Simulation summary

a Ge dangling bond (backed by three O) with added F near the interface of GeO2 on Ge(001), 3.6 Å into the amorphous GeO2 from interface 2 | r²SCAN (remark: one site in one model; a nearby site is lower; a lower state of another sort isn't counted; the site was built around H, so may be tight; a lower structure may be missing; not checked against measurements) | detachment energy of fluorine as a free atom, with the charge state staying at 0: 5.23 eV | energy required to remove F as a free atom with EF at the top of the Ge valence band: 5.23 eV | BE relative to gas-phase atomic F (EF = (EC + EV)/2 of Ge, positive = favorable binding): 5.23 eV | fluorine binding energy referenced to the free atom for a Fermi level at the germanium conduction band edge (positive when bound): 5.23 eV
In-Ga-Zn oxide (amorphous, 5:1:6 metal atomic ratio), O atom (neighbours Ga at 1.84 Å (which has 4 O), Zn at 2.01 Å (4 O), In at 2.11 Å (5 O); 3.6 Å from the defect) at an O vacancy holding one H (charge -1; as H on metal; the missing O was bonded to 4 Zn; nearest metals Zn at 1.8 Å, Zn at 1.9 Å, Zn at 2.1 Å, Zn at 2.1 Å and Ga at 3.5 Å) | r²SCAN (remark: not checked against measurements; a learned potential made the glass; it may ionize in a larger cell; metals trap two of the electrons, and in HSE06 such forms are almost never as stable as charge +1; without the cell's charged background, about 0.2 eV higher per unit of positive charge; with the core hole its sign may differ) | initial-state O 1s binding energy relative to the average for oxygen in the defect-free film: 0.14 eV | ΔEB(O 1s, initial state) with respect to the same site in the defect-free cell: -0.75 eV
monoclinic HfO2 (P21/c), Sr on Hf's site next to W on Hf's site, charge -2, spin 1, about C1 symmetry, nucleus: O with 1 W at 1.97 Å, 1 Hf at 2.00 Å and 1 Sr at 2.43 Å, 1.97 Å from the atom with the most spin | HSE06 | ¹⁷O HFC principal value Aii (lowest in magnitude): 1.83 MHz | principal component of A(¹⁷O) with the second-largest magnitude: -4.64 MHz | principal component of A(¹⁷O) with the largest absolute value: 5.68 MHz | core contribution to the ¹⁷O Fermi contact term: 1.88 MHz
one Ca atom on free-standing monolayer h-BN with a four-atom hole (one N and its three neighbours) whose 6 rim atoms each carry one H, at the transition state for passing through | r2SCAN+rVV10 | atom–sheet distance, measured from the sheet's mid-plane: 0.01 Å | Bader charge of Ca: 0.64 e | Hirshfeld atomic spin moment, Ca: 0.04 μB | M_tot: 0.0 μB | closest Ca–H distance: 2.29 Å | closest Ca–N distance: 2.43 Å